Calculated properties

| crystal | space group | functional | mass density [g/cm³] | energy relative to competing phases [meV/atom] | cohesive energy of the solid [eV per atom] | total DOS at the Fermi energy [per eV per atom] |
|---|---|---|---|---|---|---|
| La1 Ni2 Th1 | Pmmn | r2SCAN+rVV10 | 9.28 | -15 | 5.46 | 0.69 |